First-principles data

r2SCAN+U gives monoclinic VAgF5 (C2/c) a magnetic moment of 0.00 μB per atom.